Simulation summary

r²SCAN gives ordered BaHf$_{0.75}$Zr$_{0.25}$S$_3$ (space group P$\bar{1}$, No. 2) a ΔE$_{mix}$ vs. Pnma BaZrS$_3$ and Pnma BaHfS$_3$ of -0.011 meV per atom.